Q: What does r2SCAN+rVV10 give for amorphous As0.4Te0.6 (remark: a learned potential made the glass)?
A: The average Born effective charge of As is 0.73 e and the average Born effective charge of Te is -0.48 e.

Task: estimate the r2SCAN+rVV10 result for amorphous B2O3-doped SiO2 (9.9 mol% B2O3) (remark: a learned potential made the glass; the cells have voids).
Answer: average Born effective charge of B 2.12 e, average Born effective charge of O -1.59 e and average Born effective charge of Si 3.22 e

Q: What does r2SCAN+rVV10 give for amorphous GeO2-Nb2O5-Ta2O5-HfO2 (26.7 mol% HfO2, 17.3 mol% Nb2O5 and 16 mol% Ta2O5, balance GeO2) (remark: a learned potential made the glass; this method failed its lab check; its conductivities tend to be low)?
A: The AF thermal conductivity at 600 K is 0.774 W m⁻¹ K⁻¹.

Task: estimate the r2SCAN+rVV10 result for amorphous SnO2/HfO2-doped ZnO (12 mol% SnO2 and 8 mol% HfO2) (remark: a learned potential made the glass; this method failed its lab check; its conductivities tend to be low).
Answer: κ_AF at 300 K 0.785 W m⁻¹ K⁻¹ and α(300 K) 0.289 mm²/s